Calculated properties

DFT (r2SCAN) gives ScU₄N₅ [I4/mmm] (remark: the magnetic order is undecided) a total magnetic moment per atom of 0.00 μ_B/atom.

DFT (r2SCAN) gives the (1 0 1) Ag₃SnTe₃ surface [P2₁/c] (remark: perhaps lowered by a distortion) an E_surf of 0.17 J m-2.

hybrid DFT (HSE06) gives Ca₂MgBi₂ [Cmc2₁] a calculated smallest direct band-gap energy Eg,dir of 1.01 eV.

DFT (r2SCAN) gives Ga₄SnO₈ [C2/m] a self-trapped hole (STH) level above Ev of 1.95 eV, a hole self-trapping energy of 0.79 eV and an O-site self-trapped hole (STH) level above the valence band edge of 1.95 eV.

DFT (r2SCAN) predicts that the (0 1 0) Ca₂AuN surface [Cmcm] has an E_surf of 0.64 J m-2.

hybrid DFT (HSE06) predicts that Ac₃Al₅O₁₂ [Ia3̄d] has a total magnetic moment per atom of 0.00 μ_B/atom.

DFT (r2SCAN) gives the point defect Hᵢ in HfZr₅N₅ [C2/m] (remark: in a cell of 22 atoms) an Eb of one added H atom of 0.62 eV and a partial atomic volume of a single added H atom of -0.4 Å^3.

DFT (r2SCAN) predicts that ZrNiSb [Pnma] has a lowest antisite pair formation energy of 2.77 eV.

DFT (r2SCAN) gives Fe₆Ni₅Rh [Cmmm] a total magnetic moment per atom of 1.79 μ_B/atom.

hybrid DFT (HSE06) predicts that LiInO2 [I41/amd] has a total magnetic moment per atom of 0.00 μ_B/atom.

r2SCAN+rVV10 predicts that Eu₂GaSi [Amm2] has an elongation of the Wulff shape of 1.03, a Wulff shape flatness of 1.4, a surface area fraction of the dominant form on the equilibrium crystal shape of 44 %, a weighted surface energy of the Wulff shape of 0.878 J m-2, an energy of formation of a 5 nm nanocrystal of -0.439 eV/atom and an equilibrium morphology sphericity of 0.88.

DFT (r2SCAN) gives the (1 1 0) RuIr₃ surface [I4/mmm] an E_surf of 3.18 J m-2.

DFT (r2SCAN) gives wurtsalt ZnZrN2 [P3m1] a theoretical density of 6.23 g/cm³, an E_hull (compound itself excluded from the hull) of -57 meV per atom and a cohesive energy (E_coh) of 5.30 eV/atom.

r2SCAN+rVV10 gives half-Heusler MgNiSb a total magnetic moment per atom of 0.00 μ_B/atom.

DFT (r2SCAN) predicts that Rb₂Nb₃F₉ [C2/m] has a K0 of 18 GPa.

RPBE gives ScZr₄N₄ [I4/m] (remark: −2.99 eV on another face) a DFT-RPBE adsorption energy E_ads of N of -3.40 eV.

DFT (r2SCAN) gives the (1-10) surface of Sr24Hf6O35Se [P1] (remark: perhaps lowered by a distortion) an E_surf of 0.80 J m-2.

r2SCAN+U gives Fe₁₁O₁₂ [P1̄] an E_f(V_O) at the surface of 3.17 eV.

band alignment (HSE06, as a correction to r2SCAN+rVV10) predicts that the (1 0 0) body-centered tetragonal NbO₂ surface [I4₁/a] has a HSE06 driving force for photocatalytic H₂ evolution at pH 7 of 0.47 eV, a VBM offset below the O₂/H₂O redox level at pH 7 (HSE06) of -0.19 eV and a HSE06 limiting driving force for water splitting at pH 7 on the most stable surface of -0.19 eV.

DFT (r2SCAN) predicts that Ca₂BN [C2/m] has a total magnetic moment per atom of 0.00 μ_B/atom.

DFT (r2SCAN) predicts that the (001) surface of ReRh2Pt [P4/mmm] has an adsorption energy E_ads of O at the r2SCAN level of 0.36 eV, a CO adsorption energy using the regularized-restored SCAN (r²SCAN) functional of -2.15 eV and an E_ads(O) − E_ads(CO) (r²SCAN) of 2.518 eV.

DFT (r2SCAN) predicts that the (1 1 2) Cu₄ZrTe₄ surface [I4̄2m] has an E_surf of 0.47 J m-2.

HSE06+D3 predicts that GeSbSe₃ [P3̄1m] has a calculated Eg of 0.38 eV.

an estimate of Ce³⁺'s light (r2SCAN+U ΔSCF and a learned potential's force constants, scaled to measurement) gives SrAlSiN3 [Pmc21] an estimated Ce³⁺ 5d–4f photoluminescence (PL) energy of 2.29 eV.